{"compound": "Mg2SnSiN4", "space_group": "No. 7", "method": "DFT (PBEsol)", "electron band mass [m₀]": 0.26}
{"compound": "InGaAl2O6", "space_group": "No. 146", "method": "RPBE+D3", "electron band mass [m₀]": 0.30}